First-principles data

Formula & Space group & Theory & Cell volume per atom [Å^3/atom] \\
\hline
tetragonal Li₂SrCu₂N₂ & No. 141 & r2SCAN & 13.5 \\
tetragonal Hf₄CuP & No. 124 & r2SCAN & 18.1 \\
tetragonal La₂AuGa₁₂ & No. 125 & r2SCAN & 20.2 \\
monoclinic MnN₂O₂ & No. 11 & r2SCAN+rVV10 & 15.4 \\
tetragonal Hf₂TaIr & No. 123 & r2SCAN & 18.5 \\
tetragonal BaIr₂B₂ & No. 139 & r2SCAN & 17.8 \\
Ni12Pt3Cu & P4/mmm & r2SCAN & 11.6 \\
K4SnBr6 & R-3c & r2SCAN+rVV10 & 33.9 \\
Rb2MoS3 & P-1 & r2SCAN+rVV10 & 30.5 \\
orthorhombic SrCa₂H₆ & No. 71 & r2SCAN & 14.4 \\
tetragonal SrAgGa₆ & No. 123 & r2SCAN & 20.3 \\
rhombohedral calcium selenide & No. 160 & r2SCAN+rVV10 & 26.1 \\